Relaxed structures from a DFT study of interstitial B at the Frank partial of vacancy type in Si (Fd-3m)

They can include metastable forms and reference structures, such as a clean host or a free molecule. Learned potentials proposed many of the starting structures, and made any amorphous part.

The defect in the dipole's cell (BSi616, charge -1), relaxed in r2SCAN:
617
Lattice="21.269 -20.057 -2.2998 19.0102 20.057 1.6686 0 0 15.3992" pbc="T T T"
Si 34.024 -6.031 -0.571
Si 34.021 -3.628 -0.582
Si 29.504 -3.195 -0.645
Si 36.26 -2.779 -0.603
Si 31.855 -7.055 -0.548
Si 22.994 -13.389 -0.355
Si 23.023 -11.039 -0.364
Si 29.715 -10.599 -0.446
Si 25.25 -10.173 -0.396
Si 25.273 -7.819 -0.403
Si 20.747 -7.285 -0.359
Si 27.457 -6.824 -0.447
Si 20.745 -4.978 -0.358
Si 27.463 -4.462 -0.441
Si 22.949 -4.204 -0.367
Si 18.601 -1.134 -0.382
Si 18.429 -17.274 -0.316
Si 20.705 -16.525 -0.332
Si 20.738 -14.175 -0.33
Si 16.208 -13.285 -0.283
Si 16.216 -10.93 -0.283
Si 18.494 -10.323 -0.323
Si 18.509 -8.006 -0.336
Si 14.021 -6.873 -0.29
Si 14.039 -4.54 -0.33
Si 16.345 -4.165 -0.349
Si 22.806 -1.92 -0.3
Si 11.763 -9.704 -0.183
Si 11.731 -7.318 -0.156
Si 24.929 -1.118 -0.202
Si 7.359 -6.05 -0.078
Si 25.088 1.139 -0.143
Si 7.391 -3.633 -0.037
Si 9.661 -2.883 -0.044
Si 0.56 0.392 0.035
Si 2.811 -0.38 0.053
Si 7.313 0.439 0.135
Si 9.548 -0.347 0.244
B 28.885 0.408 0.481
Si 32.807 -0.353 1.229
Si 30.7 -3.882 1.303
Si 32.853 -2.814 1.322
Si 13.183 -1.363 1.27
Si 39.687 -0.377 1.322
Si 37.436 0.398 1.307
Si 30.705 -6.314 1.369
Si 15.461 -1.137 1.422
Si 32.93 3.74 1.418
Si 32.952 6.135 1.43
Si 26.37 -13.259 1.54
Si 26.396 -10.883 1.525
Si 28.576 -9.882 1.483
Si 28.604 -7.493 1.473
Si 24.121 -7.158 1.538
Si 26.316 -3.924 1.539
Si 19.618 -1.915 1.549
Si 30.614 0.632 1.49
Si 15.449 1.128 1.517
Si 28.564 7.369 1.513
Si 28.525 9.752 1.532
Si 21.858 -17.287 1.589
Si 24.118 -16.49 1.577
Si 17.322 -14.117 1.633
Si 24.141 -14.128 1.567
Si 19.597 -13.421 1.602
Si 19.624 -11.083 1.598
Si 21.877 -10.321 1.568
Si 21.895 -7.99 1.563
Si 15.112 -7.736 1.631
Si 17.402 -7.233 1.592
Si 17.426 -4.936 1.576
Si 24.123 -4.836 1.552
Si 19.645 -4.22 1.567
Si 12.966 -3.649 1.593
Si 21.762 -1.149 1.601
Si 21.783 1.151 1.631
Si 17.56 1.948 1.584
Si 30.675 3.071 1.561
Si 23.976 4.17 1.632
Si 26.28 4.548 1.585
Si 26.282 6.887 1.592
Si 21.798 8.034 1.642
Si 21.805 10.354 1.646
Si 24.086 10.979 1.612
Si 24.095 13.342 1.627
Si 12.844 -10.626 1.727
Si 15.117 -10.078 1.65
Si 26.117 -1.646 1.728
Si 23.952 1.891 1.71
Si 17.371 4.227 1.667
Si 12.779 4.42 1.734
Si 19.572 5.002 1.651
Si 19.557 7.31 1.666
Si 14.995 7.809 1.709
Si 15.022 10.17 1.717
Si 17.251 11.045 1.686
Si 17.275 13.398 1.69
Si 19.532 14.188 1.667
Si 19.556 16.539 1.678
Si 21.831 17.293 1.667
Si 8.414 -6.991 1.832
Si 10.658 -6.363 1.793
Si 10.662 -3.945 1.839
Si 12.806 6.798 1.752
Si 10.566 10.597 1.771
Si 3.973 -3.55 1.915
Si 6.245 -2.8 1.904
Si 10.695 3.146 1.931
Si 6.231 3.66 1.939
Si 6.242 6.053 1.912
Si 8.421 7.054 1.878
Si 6.194 -0.387 2.035
Si 3.955 0.407 1.988
Si 3.994 2.8 1.951
Si 27.962 -0.223 2.105
Si 10.565 0.682 2.224
Si 12.608 -0.112 3.134
Si 34.015 -3.629 3.24
Si 36.258 -2.78 3.238
Si 36.276 -0.384 3.212
Si 34.027 0.416 3.165
Si 31.85 -7.049 3.297
Si 34.022 -6.032 3.266
Si 29.682 -3.222 3.312
Si 29.889 -0.8 3.301
Si 34.034 2.836 3.313
Si 36.303 3.574 3.292
Si 29.714 -10.598 3.403
Si 27.49 -6.807 3.426
Si 27.541 -4.435 3.444
Si 16.46 -1.897 3.365
Si 14.23 1.586 3.432
Si 29.629 4.071 3.448
Si 29.623 6.46 3.447
Si 31.877 7.049 3.375
Si 18.441 -17.274 3.537
Si 20.713 -16.523 3.52
Si 20.743 -14.173 3.521
Si 22.999 -13.385 3.496
Si 23.03 -11.033 3.488
Si 18.482 -10.338 3.527
Si 25.26 -10.164 3.459
Si 18.498 -8.019 3.514
Si 25.295 -7.807 3.457
Si 20.737 -7.296 3.491
Si 20.733 -4.989 3.49
Si 14.037 -4.539 3.52
Si 16.344 -4.165 3.499
Si 22.934 -4.216 3.479
Si 22.766 -1.934 3.53
Si 18.602 -1.134 3.463
Si 18.586 1.167 3.502
Si 20.738 1.931 3.543
Si 27.343 3.642 3.514
Si 25.19 7.765 3.52
Si 25.178 10.112 3.526
Si 27.448 10.679 3.473
Si 16.187 -13.316 3.566
Si 16.201 -10.953 3.567
Si 14.02 -6.872 3.561
Si 24.881 -1.127 3.604
Si 13.981 3.87 3.631
Si 20.671 4.238 3.567
Si 16.17 4.822 3.6
Si 22.89 4.951 3.554
Si 16.164 7.149 3.623
Si 22.901 7.251 3.559
Si 18.391 7.996 3.594
Si 18.404 10.329 3.603
Si 13.88 10.89 3.649
Si 20.658 11.099 3.575
Si 13.899 13.27 3.644
Si 20.68 13.438 3.584
Si 16.127 14.142 3.618
Si 22.957 14.143 3.559
Si 16.142 16.508 3.616
Si 18.403 17.302 3.606
Si 11.761 -9.704 3.669
Si 11.73 -7.318 3.694
Si 24.944 1.141 3.66
Si 27.25 1.315 3.731
Si 11.67 7.491 3.69
Si 11.703 9.881 3.689
Si 7.357 -6.049 3.773
Si 7.39 -3.632 3.812
Si 9.66 -2.882 3.805
Si 9.563 6.322 3.801
Si 2.814 -0.38 3.901
Si 0.565 0.393 3.882
Si 7.367 2.875 3.867
Si 9.55 3.892 3.851
Si 7.312 0.44 3.986
Si 9.549 -0.345 4.095
Si 13.175 -1.36 5.117
Si 33.008 -0.423 5.125
Si 37.438 0.397 5.148
Si 30.775 -3.954 5.236
Si 32.925 -2.867 5.197
Si 39.689 -0.378 5.165
Si 30.789 0.342 5.156
Si 28.581 -9.894 5.341
Si 28.619 -7.51 5.339
Si 30.736 -6.364 5.258
Si 15.452 -1.136 5.263
Si 30.623 2.916 5.296
Si 32.89 3.664 5.256
Si 32.923 6.085 5.282
Si 21.86 -17.288 5.442
Si 24.119 -16.491 5.428
Si 24.142 -14.129 5.418
Si 26.371 -13.262 5.391
Si 19.624 -11.082 5.447
Si 26.399 -10.888 5.378
Si 21.878 -10.315 5.417
Si 21.898 -7.983 5.411
Si 17.395 -7.24 5.441
Si 24.125 -7.139 5.385
Si 17.417 -4.942 5.425
Si 24.128 -4.812 5.394
Si 19.635 -4.226 5.415
Si 26.32 -3.865 5.371
Si 12.964 -3.647 5.442
Si 19.61 -1.92 5.396
Si 21.753 -1.152 5.445
Si 15.445 1.129 5.354
Si 17.554 1.951 5.415
Si 26.266 4.546 5.439
Si 26.273 6.889 5.438
Si 28.552 7.388 5.379
Si 28.518 9.765 5.393
Si 17.32 -14.121 5.482
Si 19.597 -13.421 5.451
Si 15.108 -10.091 5.499
Si 15.106 -7.746 5.48
Si 26.089 -1.574 5.532
Si 21.742 1.149 5.48
Si 17.367 4.229 5.512
Si 23.961 4.176 5.481
Si 19.568 5.005 5.494
Si 19.554 7.312 5.511
Si 21.794 8.038 5.485
Si 21.803 10.357 5.492
Si 17.251 11.044 5.534
Si 24.084 10.981 5.457
Si 24.093 13.343 5.474
Si 17.275 13.397 5.537
Si 19.532 14.187 5.515
Si 19.557 16.538 5.526
Si 21.831 17.294 5.515
Si 12.835 -10.641 5.575
Si 10.656 -6.363 5.643
Si 23.897 1.9 5.556
Si 12.781 4.419 5.584
Si 12.807 6.796 5.601
Si 14.996 7.807 5.559
Si 15.023 10.168 5.566
Si 10.564 10.601 5.618
Si 8.41 -6.988 5.685
Si 10.661 -3.945 5.688
Si 8.421 7.054 5.727
Si 3.972 -3.549 5.764
Si 6.244 -2.8 5.754
Si 27.73 0.124 5.774
Si 3.953 0.407 5.839
Si 3.993 2.8 5.802
Si 10.697 3.146 5.781
Si 6.23 3.659 5.789
Si 6.242 6.053 5.762
Si 6.193 -0.387 5.885
Si 10.573 0.682 6.077
Si 29.688 -0.686 6.924
Si 12.62 -0.11 6.99
Si 34.042 -6.051 7.129
Si 34.055 -3.655 7.118
Si 29.593 -3.16 7.116
Si 36.286 -2.788 7.101
Si 36.337 -0.392 7.085
Si 34.115 0.408 7.057
Si 36.302 3.572 7.138
Si 31.875 -7.08 7.174
Si 16.44 -1.9 7.208
Si 34.035 2.823 7.16
Si 29.624 3.982 7.24
Si 31.868 7.028 7.221
Si 22.997 -13.386 7.345
Si 23.028 -11.034 7.337
Si 29.72 -10.608 7.259
Si 25.257 -10.164 7.306
Si 25.288 -7.805 7.303
Si 20.733 -7.299 7.339
Si 27.479 -6.804 7.267
Si 20.726 -4.993 7.337
Si 27.508 -4.429 7.277
Si 16.337 -4.169 7.348
Si 22.926 -4.219 7.323
Si 18.577 -1.134 7.299
Si 18.547 1.167 7.345
Si 14.25 1.585 7.285
Si 29.624 6.402 7.269
Si 27.443 10.684 7.33
Si 18.435 -17.276 7.389
Si 20.709 -16.524 7.37
Si 20.741 -14.174 7.371
Si 16.182 -13.322 7.414
Si 16.196 -10.959 7.415
Si 18.478 -10.342 7.376
Si 18.494 -8.023 7.363
Si 14.015 -6.878 7.409
Si 14.032 -4.544 7.368
Si 22.753 -1.938 7.372
Si 24.863 -1.12 7.438
Si 20.688 1.937 7.381
Si 27.317 3.672 7.382
Si 20.657 4.243 7.414
Si 22.874 4.961 7.401
Si 22.891 7.259 7.407
Si 25.179 7.772 7.364
Si 18.393 7.993 7.445
Si 25.173 10.118 7.372
Si 20.659 11.096 7.426
Si 20.68 13.437 7.435
Si 22.956 14.145 7.407
Si 11.757 -9.711 7.516
Si 11.726 -7.323 7.542
Si 24.841 1.147 7.525
Si 13.985 3.867 7.482
Si 16.174 4.818 7.452
Si 16.166 7.146 7.474
Si 11.67 7.492 7.539
Si 11.703 9.883 7.537
Si 18.405 10.327 7.453
Si 13.88 10.892 7.495
Si 13.899 13.272 7.487
Si 16.128 14.141 7.465
Si 16.142 16.506 7.461
Si 18.403 17.301 7.453
Si 7.356 -6.046 7.624
Si 27.12 1.373 7.616
Si 7.39 -3.63 7.663
Si 9.661 -2.882 7.655
Si 0.558 0.392 7.734
Si 7.368 2.875 7.716
Si 9.551 3.892 7.7
Si 9.563 6.322 7.65
Si 2.809 -0.381 7.752
Si 7.312 0.439 7.835
Si 9.55 -0.346 7.944
Si 32.959 -0.423 8.935
Si 30.718 0.355 8.863
Si 30.729 -3.892 9.048
Si 32.907 -2.863 9.031
Si 13.188 -1.36 8.973
Si 39.699 -0.379 9.031
Si 37.453 0.396 9.026
Si 30.722 -6.327 9.085
Si 15.467 -1.136 9.125
Si 30.612 2.903 9.125
Si 32.882 3.653 9.099
Si 32.917 6.074 9.129
Si 26.371 -13.259 9.24
Si 26.398 -10.884 9.225
Si 28.58 -9.887 9.185
Si 28.615 -7.498 9.179
Si 24.119 -7.144 9.233
Si 24.113 -4.818 9.24
Si 26.3 -3.871 9.216
Si 19.575 -1.923 9.232
Si 15.459 1.129 9.218
Si 28.553 7.354 9.213
Si 28.521 9.743 9.234
Si 21.859 -17.287 9.292
Si 24.118 -16.49 9.278
Si 17.313 -14.125 9.332
Si 24.142 -14.128 9.267
Si 19.592 -13.425 9.3
Si 19.62 -11.086 9.296
Si 21.874 -10.319 9.266
Si 15.104 -10.095 9.347
Si 21.892 -7.987 9.26
Si 15.102 -7.75 9.328
Si 17.39 -7.244 9.29
Si 17.412 -4.946 9.273
Si 19.627 -4.229 9.262
Si 12.967 -3.647 9.293
Si 21.707 -1.149 9.269
Si 21.662 1.152 9.323
Si 17.572 1.947 9.289
Si 23.94 4.192 9.329
Si 26.243 4.582 9.293
Si 26.261 6.914 9.285
Si 21.794 8.033 9.344
Si 21.802 10.354 9.345
Si 24.08 10.988 9.303
Si 24.092 13.348 9.322
Si 12.831 -10.646 9.422
Si 26.051 -1.583 9.368
Si 23.79 1.924 9.397
Si 17.369 4.225 9.367
Si 12.783 4.417 9.432
Si 19.568 5.001 9.351
Si 12.808 6.795 9.449
Si 19.555 7.309 9.365
Si 14.997 7.808 9.408
Si 15.023 10.169 9.414
Si 17.252 11.043 9.384
Si 17.275 13.397 9.387
Si 19.532 14.187 9.365
Si 19.556 16.539 9.376
Si 21.83 17.292 9.366
Si 8.415 -6.992 9.531
Si 10.658 -6.361 9.491
Si 10.663 -3.943 9.537
Si 27.7 0.099 9.545
Si 10.575 10.58 9.482
Si 3.972 -3.551 9.616
Si 6.244 -2.8 9.605
Si 10.698 3.144 9.63
Si 6.231 3.657 9.639
Si 6.243 6.05 9.613
Si 8.424 7.047 9.58
Si 6.192 -0.387 9.734
Si 3.951 0.406 9.689
Si 3.994 2.799 9.652
Si 10.571 0.68 9.925
Si 29.677 -0.648 10.713
Si 12.616 -0.11 10.838
Si 36.269 -2.786 10.947
Si 36.284 -0.39 10.932
Si 34.035 0.401 10.906
Si 31.863 -7.068 11.001
Si 34.032 -6.044 10.974
Si 34.033 -3.646 10.963
Si 29.576 -3.134 10.957
Si 34.014 2.819 11.013
Si 36.288 3.567 10.988
Si 29.718 -10.606 11.102
Si 25.287 -7.804 11.15
Si 27.478 -6.8 11.111
Si 27.502 -4.422 11.116
Si 16.467 -1.895 11.072
Si 14.242 1.586 11.136
Si 29.616 3.961 11.094
Si 29.619 6.387 11.118
Si 31.861 7.021 11.067
Si 18.428 -17.275 11.237
Si 20.705 -16.524 11.219
Si 20.739 -14.174 11.219
Si 22.996 -13.385 11.194
Si 23.027 -11.033 11.186
Si 18.475 -10.344 11.225
Si 25.256 -10.162 11.154
Si 18.489 -8.026 11.212
Si 20.726 -7.305 11.187
Si 20.715 -5 11.185
Si 14.04 -4.538 11.219
Si 16.346 -4.164 11.201
Si 22.909 -4.227 11.168
Si 22.677 -1.952 11.196
Si 18.612 -1.134 11.173
Si 24.762 -1.124 11.236
Si 18.58 1.167 11.226
Si 27.301 3.692 11.21
Si 25.176 7.797 11.212
Si 25.171 10.135 11.219
Si 27.448 10.677 11.173
Si 16.177 -13.323 11.263
Si 16.194 -10.96 11.265
Si 14.021 -6.872 11.259
Si 24.744 1.145 11.333
Si 26.999 1.402 11.281
Si 20.729 1.932 11.286
Si 13.984 3.868 11.333
Si 20.663 4.238 11.273
Si 16.173 4.82 11.304
Si 22.881 4.951 11.271
Si 16.165 7.148 11.325
Si 22.896 7.253 11.267
Si 18.392 7.994 11.297
Si 18.404 10.328 11.304
Si 20.659 11.097 11.277
Si 13.91 13.262 11.35
Si 20.679 13.438 11.285
Si 16.136 14.137 11.322
Si 22.957 14.142 11.26
Si 16.154 16.501 11.325
Si 18.411 17.3 11.31
Si 11.763 -9.702 11.363
Si 11.731 -7.316 11.391
Si 11.675 7.48 11.392
Si 11.713 9.865 11.395
Si 13.886 10.884 11.351
Si 7.358 -6.05 11.472
Si 7.391 -3.632 11.511
Si 9.661 -2.883 11.505
Si 9.566 6.315 11.502
Si 2.815 -0.381 11.606
Si 0.566 0.392 11.593
Si 7.369 2.873 11.567
Si 9.553 3.887 11.551
Si 7.312 0.438 11.684
Si 9.549 -0.346 11.793
Si 30.623 0.338 12.748
Si 13.184 -1.361 12.819
Si 32.894 -0.416 12.813
Si 30.721 -6.335 12.92
Si 30.719 -3.913 12.876
Si 32.887 -2.86 12.884
Si 39.681 -0.377 12.875
Si 37.426 0.396 12.868
Si 32.859 3.654 12.949
Si 28.578 -9.889 13.031
Si 28.611 -7.503 13.023
Si 26.281 -3.875 13.047
Si 15.462 -1.136 12.972
Si 30.588 2.892 13.003
Si 32.912 6.076 12.978
Si 21.857 -17.287 13.139
Si 24.117 -16.491 13.126
Si 24.141 -14.129 13.116
Si 19.593 -13.422 13.148
Si 26.37 -13.261 13.088
Si 19.621 -11.084 13.144
Si 26.397 -10.886 13.073
Si 21.874 -10.319 13.114
Si 21.889 -7.988 13.107
Si 17.402 -7.233 13.142
Si 24.111 -7.148 13.078
Si 17.426 -4.935 13.127
Si 24.105 -4.823 13.083
Si 19.645 -4.219 13.119
Si 12.967 -3.648 13.142
Si 19.631 -1.912 13.11
Si 27.496 0.079 13.103
Si 15.448 1.129 13.068
Si 17.558 1.949 13.14
Si 26.252 4.626 13.121
Si 26.268 6.944 13.122
Si 28.565 7.362 13.065
Si 28.528 9.748 13.082
Si 17.316 -14.118 13.181
Si 15.116 -10.08 13.197
Si 15.113 -7.737 13.179
Si 25.912 -1.605 13.165
Si 21.779 -1.147 13.166
Si 21.777 1.156 13.22
Si 17.37 4.228 13.218
Si 23.968 4.166 13.191
Si 19.571 5.002 13.205
Si 19.556 7.31 13.217
Si 21.795 8.036 13.195
Si 21.804 10.356 13.196
Si 17.254 11.043 13.238
Si 24.084 10.981 13.162
Si 24.094 13.343 13.176
Si 17.278 13.396 13.243
Si 19.534 14.187 13.219
Si 19.56 16.538 13.231
Si 21.833 17.292 13.219
Si 12.843 -10.625 13.271
Si 10.659 -6.363 13.342
Si 23.945 1.887 13.346
Si 12.783 4.415 13.285
Si 12.81 6.792 13.304
Si 14.997 7.807 13.262
Si 15.025 10.168 13.271
Si 10.57 10.587 13.319
Si 8.414 -6.992 13.38
Si 10.663 -3.945 13.388
Si 8.422 7.049 13.427
Si 3.974 -3.551 13.467
Si 6.246 -2.801 13.455
Si 3.957 0.407 13.54
Si 3.994 2.799 13.501
Si 10.698 3.143 13.482
Si 6.231 3.658 13.488
Si 6.242 6.051 13.461
Si 6.194 -0.388 13.585
Si 10.569 0.679 13.775
Si 29.282 -0.791 14.357
Si 12.614 -0.113 14.688
Si 36.27 -0.383 14.784
Si 34.02 0.421 14.754
Si 36.285 3.573 14.836
Si 16.459 -1.897 14.917
Si 34.008 2.84 14.861
Si 31.88 7.049 14.916
Si 27.389 1.436 14.99
Si 14.238 1.584 14.988
Si 27.331 3.747 15.006
Si 29.652 4.002 14.979
Si 29.644 6.411 14.974
Si 27.449 10.678 15.021
Si 18.574 1.166 15.065
Si 20.723 1.93 15.119
Si 20.671 4.237 15.122
Si 22.891 4.951 15.113
Si 22.901 7.252 15.112
Si 25.189 7.77 15.076
Si 18.393 7.994 15.148
Si 25.177 10.116 15.078
Si 20.66 11.097 15.128
Si 20.682 13.437 15.137
Si 22.958 14.142 15.111
Si 13.984 3.867 15.184
Si 16.173 4.82 15.154
Si 16.166 7.147 15.177
Si 11.67 7.49 15.24
Si 11.705 9.88 15.24
Si 18.406 10.327 15.156
Si 13.88 10.893 15.2
Si 13.899 13.273 15.2
Si 16.128 14.142 15.17
Si 16.143 16.507 15.172
Si 18.403 17.302 15.158
Si 7.368 2.875 15.416
Si 9.551 3.891 15.4
Si 9.563 6.321 15.351
